First-principles data

- orthorhombic BePd3 (Cmcm), (101) top surface, current in that plane and perpendicular to [10-1], single crystal with fully diffuse surfaces: r2SCAN + a Boltzmann size-effect model (remark: not checked against measurements; its bulk resistivity comes from a calculation that missed its lab check) electrical resistivity at T = 295 K for a square cross-section interconnect line with 5 nm width 34.0 μΩ cm, electrical resistivity at T = 295 K for a square cross-section interconnect line with 10 nm width 19.4 μΩ cm, electrical resistivity at T = 295 K for a square cross-section interconnect line with 20 nm width 12.2 μΩ cm
- alpha-WB (I41/amd), averaged over orientations, single crystal with fully diffuse surfaces: r2SCAN + SOC + a Boltzmann size-effect model (remark: not checked against measurements; its bulk resistivity comes from a calculation that missed its lab check) electrical resistivity at T = 295 K for a square cross-section interconnect line with 5 nm width 39.1 μΩ cm, electrical resistivity at T = 295 K for a square cross-section interconnect line with 10 nm width 27.6 μΩ cm, electrical resistivity at T = 295 K for a square cross-section interconnect line with 20 nm width 21.8 μΩ cm, electrical resistivity at T = 295 K for a square cross-section interconnect line with 50 nm width 18.5 μΩ cm
- rhombohedral Sn4AuNi2 (R-3m), (0001) top surface, current in that plane and perpendicular to [11-20], single crystal with fully diffuse surfaces: r2SCAN + a Boltzmann size-effect model (remark: not checked against measurements; its bulk resistivity comes from a calculation that missed its lab check) electrical resistivity at T = 295 K for a square cross-section interconnect line with 5 nm width 25.9 μΩ cm, electrical resistivity at T = 295 K for a square cross-section interconnect line with 10 nm width 17.1 μΩ cm, electrical resistivity at T = 295 K for a square cross-section interconnect line with 20 nm width 12.5 μΩ cm